Calculated properties

At the PBEsol level, Ta3V3N10 (Amm2) ((001) biaxial strain, ε = +0.5%) shows a harmonic average of the effective mass of holes over crystal directions of 0.397 m_0, an energy difference ΔE with respect to the unstrained lattice of 0.547 meV/atom and a mean in-plane normal stress in the tension-positive convention of 1.695 GPa.